PbHfO₂S in No. 123 (pressurized to 5 GPa) was studied in PBEsol, where its ΔV/V0 equals -3.680 %.
ScInO₃ in No. 161 (pressurized to 12 GPa) was studied in PBEsol, where its ΔV/V0 equals -5.987 %.
Within rVV10, Sn₄C₉Si₃ in No. 156 (pressurized to 6 GPa) is found to have a ΔV/V0 of -6.265 %.
Zn₃InGaO₆ in No. 160 (pressurized to 15 GPa) was studied in PBE, where its ΔV/V0 equals -8.176 %.
hexagonal ReB₂ (pressurized to 6 GPa) was studied in r2SCAN, where its ΔV/V0 equals -1.637 %.
Within PBE+D3(BJ), B2NP in P3m1 (at 4 GPa) is found to have a ΔV/V0 of -5.939 %.
Within PBEsol, Zr₃Si₃P₈ in No. 174 (pressurized to 10 GPa) is found to have a ΔV/V0 of -10.43 %.
NbNO in No. 109 (pressurized to 8 GPa) was studied in PBE, where its ΔV/V0 equals -4.364 %.
Within PBE, YLuAl₂O₆ in No. 121 (pressurized to 10 GPa) is found to have a ΔV/V0 of -4.532 %.
Li₂NF in No. 187 (pressurized to 10 GPa) was studied in PBEsol, where its ΔV/V0 equals -11.53 %.
AlB₅N₆ in No. 187 (pressurized to 1 GPa) was studied in PBE+D3(BJ), where its ΔV/V0 equals -2.939 %.
Ge₃SnS₂Te₂ in No. 123 (pressurized to 2 GPa) was studied in r2SCAN, where its ΔV/V0 equals -3.179 %.
Within PBE, Ti₂CS MAX phase (pressurized to 2 GPa) is found to have a ΔV/V0 of -1.089 %.
PbSnCdSe₃ in No. 107 (pressurized to 4 GPa) was studied in PBEsol, where its ΔV/V0 equals -6.114 %.
Within PBEsol, soda niter (NaNO₃) (pressurized to 2 GPa) is found to have a ΔV/V0 of -6.030 %.
RuCoSi4 in R-3m (at 5 GPa) was studied in r2SCAN, where its ΔV/V0 equals -2.471 %.